First-principles data

Formula	Symmetry	System	Functional	Result
Ta₂FeS₆	#12	atomically thin sheet, 1 ML	PBEsol+DMFT	largest paramagnetic-state d-shell local moment at long times 2.117 Bohr magnetons; largest instantaneous d-electron local moment 2.399 Bohr magnetons
Pd₉NbHf₂	#123	-	PBEsol+DMFT	largest paramagnetic-state d-shell local moment at long times 0.695 Bohr magnetons; largest instantaneous d-electron local moment 1.860 Bohr magnetons
Ti₄O₅(001) slab	#87	film thickness 4.1 Å	PBEsol+DMFT	largest paramagnetic-state d-shell local moment at long times 0.145 Bohr magnetons; largest instantaneous d-electron local moment 1.408 Bohr magnetons; quasi-particle mass in units of the bare band mass 1.296
SrFeGa4	Pmma	Si substituting for Ga (4-fold site), 1 in 16	PBEsol+DMFT	largest paramagnetic-state d-shell local moment at long times 0.777 Bohr magnetons; largest instantaneous d-electron local moment 1.861 Bohr magnetons
Pt₃V	#221	Cr replacing vanadium, 1 of 8 replaced	PBEsol+DMFT	largest paramagnetic-state d-shell local moment at long times 4.099 Bohr magnetons; largest instantaneous d-electron local moment 4.221 Bohr magnetons
TiAl2	I41/amd	-	PBEsol+DMFT	largest paramagnetic-state d-shell local moment at long times 0.084 Bohr magnetons; largest instantaneous d-electron local moment 1.651 Bohr magnetons
ZrWCoSi2	I-4m2	neutral Si-on-W antisite, 25-atom cell	PBEsol+DMFT	largest paramagnetic-state d-shell local moment at long times 0.962 Bohr magnetons; largest instantaneous d-electron local moment 1.632 Bohr magnetons
AlCoMoTi	#216	Fe replacing Mo, 1 of 8 replaced	PBEsol+DMFT	largest paramagnetic-state d-shell local moment at long times 2.207 Bohr magnetons; largest instantaneous d-electron local moment 2.526 Bohr magnetons
ε-indium sulphide	-	Nb replacing In, 1 of 12 replaced	PBEsol+DMFT	largest paramagnetic-state d-shell local moment at long times 1.121 Bohr magnetons; largest instantaneous d-electron local moment 1.944 Bohr magnetons
NiFe₅B₆	#38	-	PBEsol+DMFT	largest paramagnetic-state d-shell local moment at long times 0.686 Bohr magnetons; largest instantaneous d-electron local moment 1.797 Bohr magnetons
Ta₂Zn₃O₈	#15	Co replacing Ta, 1 of 4 replaced	PBEsol+DMFT	largest paramagnetic-state d-shell local moment at long times 1.892 Bohr magnetons; largest instantaneous d-electron local moment 2.275 Bohr magnetons
Pd₂Fe₅V	#139	-	PBEsol+DMFT	largest paramagnetic-state d-shell local moment at long times 1.764 Bohr magnetons; largest instantaneous d-electron local moment 2.350 Bohr magnetons
Cr₂Ti₃C₂N₃	#166	neutral Cr-site vacancy, supercell of 40 atoms	PBEsol+DMFT	largest paramagnetic-state d-shell local moment at long times 2.278 Bohr magnetons; largest instantaneous d-electron local moment 2.737 Bohr magnetons
B2 InPd	-	Mn replacing In, 1 of 16 replaced	PBEsol+DMFT	largest paramagnetic-state d-shell local moment at long times 4.007 Bohr magnetons; largest instantaneous d-electron local moment 4.080 Bohr magnetons
L21 AlCo₂Hf	-	-	PBEsol+DMFT	largest paramagnetic-state d-shell local moment at long times 0.380 Bohr magnetons; largest instantaneous d-electron local moment 1.424 Bohr magnetons
MnPbNa₂Cl₆	#146	-	PBEsol+DMFT	largest paramagnetic-state d-shell local moment at long times 4.876 Bohr magnetons; largest instantaneous d-electron local moment 4.888 Bohr magnetons